Simulation summary

Sc5Ge3S (P63/mcm) by r2SCAN → Tc with μ* = 0.10 0.00 K, Tc with μ* = 0.16 0.00 K
hafnium germanide (HfGe) (#225) by r2SCAN → Tc with μ* = 0.10 0.00 K, Tc with μ* = 0.16 0.00 K